derived from a search for surface states (r²SCAN) gives tetragonal Al2GeSe (No. 122) (remark: may differ on a face or cut of like energy) a surface-to-bulk band gap ratio (semilocal DFT) of 65 %. DFT (r2SCAN) gives cubic In4SiS4(111) surface (No. 205) a surface energy σ of 0.59 J/m². hybrid DFT (HSE06) predicts that orthorhombic IrS2 (No. 62) has a calculated Eg (direct) of 1.19 eV. Experimentally, it has an optical gap of 0.9 eV (orthorhombic, polycrystal, p-type). DFT (r2SCAN) gives tetragonal MnCo4Ge6 (No. 121) (remark: the magnetic order is undecided) a magnetization M of 0.45 Bohr magnetons per atom.